First-principles data

## Fr2LaInBr6 (Fm-3m)
HSE06 results
computed Eg^dir: 3.37 eV
computed band-gap energy (incl. SOC): 3.30 eV
computed minimum direct band gap with spin-orbit coupling: 3.33 eV